Computed values

OH-terminated α-cristobalite SiO2(101), 4.9 single SiOH/nm², reaction O-HfCl3* + tBuOH → O-HfCl2(OtBu)* + HCl (co-reactant's ligand exchange; following O-H* + HfCl4 → O-HfCl3* + HCl; the grafted Hf is bonded to one O and one OH of the surface), A = 1.63 nm² per surface cell / rev-vdW-DF2//r²SCAN+rVV10 (remark: r2SCAN+rVV10 missed its lab check on barriers) / activation barrier (from the adsorbed state): 0.75 eV / transition-state energy (relative to the separated reactants): -0.30 eV / reverse barrier (from the adsorbed products): 0.06 eV / overall barrier (largest rise from any state to a later one, desorption included): 1.09 eV
otherwise hydrogen-covered silicon (001)-(2×1) surface, reaction GeH3* + H* → GeH2* + H2(g) (elimination from an adsorbed fragment; the group's H leaves with the other site's H) at the two atoms of one dimer (Ge-GeH3 and Ge-H), A = 2.36 nm² per surface cell / HSE06-D3(BJ)//r²SCAN+rVV10 (remark: not checked against measurements; may be too high, as the path was followed without spin) / activation barrier: 2.18 eV
β-Si3N4(0001), surface coverage 6.0 NH2 nm⁻² and 6.0 NH nm⁻², reaction N-H* + BCl3 → N-BCl2* + HCl (first ligand exchange), A = 1.50 nm² per surface cell / r²SCAN+rVV10 (remark: this method missed its lab check on barriers; the saddle may be that of another motion) / activation barrier (from the adsorbed state): 0.91 eV / transition-state energy (relative to the separated reactants): -0.76 eV / reverse barrier (from the adsorbed products): 0.18 eV
Cl-covered Si(001)-2×1, reaction SiCl2(g) + Cl* → SiCl3* (insertion in a surface bond) at a surface Si atom, 2.36 nm² cell / HSE06-D3(BJ)//r²SCAN+rVV10 (remark: not checked against measurements) / activation barrier (from the adsorbed state): 0.33 eV / transition-state energy (relative to the separated reactants): -0.04 eV / reverse barrier: 1.71 eV / overall barrier (largest rise from any state to a later one): 0.33 eV